## RuNi2Al3 (P-3m1), +1.5% biaxial strain in the (11-20) plane, other dimensions held
LDA results
mean density of states in a window of roughly ±0.2 eV centred on E_F: 0.521 states/eV per atom

## CaNiSi₂ (P6₃/mmc)
HISS results
frequency of the lowest Γ-point optical mode (negative values denote imaginary frequencies): 83.26 cm-1

## C₂₂H₁₀Cl₄N₂ (P-1), at p = 1.5 GPa
r2SCAN+D3(BJ) results
remark: doubtful
hole effective mass (harmonic mean over directions): 1.806 mₑ

## TaSn2 (Fddd)
optB88-vdW results
remark: doubtful: it includes the strain energy of another functional's geometry
formation energy per atom: -0.01 eV atom⁻¹

## Zr₂Al₃ (Fdd2), biaxial ε_∥ = -2%, (001) plane
LDA results
mean density of states in a window of roughly ±0.2 eV centred on E_F: 0.570 states/eV per atom

## Zr5IrGa2 (I4/mmm)
PBEsol results
c33: 152.3 GPa
c44: 62.37 GPa
Poisson's ratio (Voigt–Reuss–Hill average): 0.338
longitudinal acoustic velocity (polycrystalline average): 4.687 km/s
polycrystalline shear wave velocity: 2.320 km/s
θ_D^el: 292.7 K

## AgPd₂Zn (Fm-3m), initially in the Fm-3m phase
rMS-RPBEl results
average volume per atom: 15.0 Å³ per atom

## VRh (Cmmm)
LDA results
mean density of states in a window of roughly ±0.2 eV centred on E_F: 0.802 states/eV per atom
average Fermi velocity: 2.661 10⁵ m/s

## Ni₇Ge₃Si (P-6m2)
GAM results
remark: doubtful: it includes the strain energy of another functional's geometry
formation energy per atom: -0.49 eV atom⁻¹

## Pb₄MnSe₄Te (I-4)
r2SCAN results
effective mass of electrons: 0.27 mₑ

## C6H10INO2 (P-1), at 8 GPa
HSE06+D3(BJ) results
remark: doubtful
effective mass of electrons: 3.78 mₑ

## Ti₆CrSb₂ (Amm2), at p = 3 GPa
PBEsol results
distance from Cr to its farthest first-shell neighbor: 2.421 Å
volume change: -2.273 %

## YAlCO (P6₃mc)
HSE06 results
calculated electronic band gap: 2.22 eV

## HfGe2Si3N8 (Cc)
PBEsol results
calculated electronic band gap: 2.96 eV

## RbBrF (I4/mmm)
PBEsol results
remark: without LO-TO splitting
highest phonon wavenumber at q = 0 (without LO–TO splitting): 297 cm-1

## FeNi (R-3m)
LDA results
mean density of states in a window of roughly ±0.2 eV centred on E_F: 0.942 states/eV per atom
average Fermi velocity: 3.453 10⁵ m/s
DOS spin polarization near E_F: -40.34 %
maximum site-projected spin moment: 2.369 μ_B
lab value: Fe0.5Ni0.5 (alloy, Fm-3m): ordered moment = 2.6 μB (for Fe, neutron diffraction and magnetometry)

## Nb₂GeSe₂ (R-3m), [1-100] axis strained uniaxially by -3.6%
r2SCAN+D3(BJ) results
average volume per atom: 20.3 Å³ per atom

## HfZrPdS₆ (P1), biaxial ε_∥ = +2%, (010) plane
WC results
calculated direct gap E_g,dir: 0.829 eV

## InMn₂Rh₃ (P4/mmm)
PBEsol results
reflectance at 589 nm: 54.63 %
optical constant k at λ = 589 nm: 3.251
real refractive index (193 nm): 1.391
optical constant k at λ = 193 nm: 1.829

## Zr6MoWN12 (Cm)
PBEsol results
average volume per atom: 12.2 Å³ per atom

## W₂AlC (P6₃/mmc)
optB88-vdW results
calculated electronic band gap: 0.00 eV

## AgNaIn₂Se₄ (I-42m)
PET-OMat-S (machine-learned potential) results
c44: 13.28 GPa
Poisson's ratio (Voigt–Reuss–Hill average): 0.356
longitudinal acoustic velocity (polycrystalline average): 3.308 km/s
polycrystalline shear wave velocity: 1.565 km/s
θ_D^el: 168.5 K

## copper(II) aluminate (CuAl₂O₄) (P-42m)
MACE-MPA-0 (machine-learned potential) results
compression modulus: 103 GPa

## Pt₃AuPd₂Cu₆ (I4mm), biaxial ε_∥ = -1.5%, (100) plane
PBEsol results
calculated electronic band gap: 0.00 eV